| compound | symmetry | functional | result | measured |
|---|---|---|---|---|
| MgTaRuRh | #216 | PBEsol with spin–orbit coupling | free-carrier plasma frequency 1.8 eV; Fermi-surface rms of the electron group velocity 0.44 ×10⁶ m/s; density of states at the Fermi level for both spins 0.09 per eV per atom; electron–phonon mass-enhancement parameter λ 0.04; electron–phonon transport coupling constant λ_tr 0.04; λ_tr-weighted median phonon energy 20 meV | - |
| ZrCuGeAs | #129 | r2SCAN | free-carrier plasma frequency 3.1 eV; Fermi-surface rms of the electron group velocity 0.70 ×10⁶ m/s; density of states at the Fermi level for both spins 0.12 per eV per atom; electron–phonon mass-enhancement parameter λ 0.15; electron–phonon transport coupling constant λ_tr 0.15; λ_tr-weighted median phonon energy 24 meV | - |
| TiN | - | r2SCAN | free-carrier plasma frequency 7.9 eV; Fermi-surface rms of the electron group velocity 0.74 ×10⁶ m/s; logarithmic average phonon frequency ω_log 34 meV; α²F(ω)/ω-weighted RMS phonon energy 41 meV; λ⟨ω²⟩ 1300 meV²; phonon energy at which the cumulative electron-phonon coupling λ(ω) reaches half its total 29 meV | plasma energy 7 eV |
| Mg₂Ni₃Al | #166 | r2SCAN | free-carrier plasma frequency 4.0 eV; Fermi-surface rms of the electron group velocity 0.49 ×10⁶ m/s; density of states at the Fermi level for both spins 0.33 per eV per atom; electron–phonon mass-enhancement parameter λ 0.13; electron–phonon transport coupling constant λ_tr 0.13; λ_tr-weighted median phonon energy 22 meV | - |